Computed values

Calculations on missing O atom near the interface of amorphous La2O3 with amorphous SiO2 (5.8 Å into the amorphous La2O3 from interface 2, at a site bonded to 3 La) with HSE (remark: one site in one model; the glass itself may hold the carrier; this method missed its lab check) yield a thermodynamic charge-state transition energy (+1/0) measured from the valence band top of amorphous La2O3 of 4.25 eV, a CTL (+1/0) depth below the a-La2O3 CBM of 0.48 eV, a thermodynamic charge-state transition energy (+1/0) measured from the valence band top of amorphous SiO2 of 6.31 eV and a CTL (+1/0) depth below the a-SiO2 CBM of 1.16 eV.

With TASK, we obtain for missing O atom near the interface of amorphous La2O3 with amorphous HfO2 (0.5 Å into the amorphous La2O3 from interface 1, at a site bonded to 1 Hf + 3 La) (remark: one site in one model; the glass itself may hold the carrier; the same calculation in HSE06 missed its lab check) a thermodynamic charge-state transition energy (-1/-2) measured from the valence band top of amorphous La2O3 of 4.22 eV.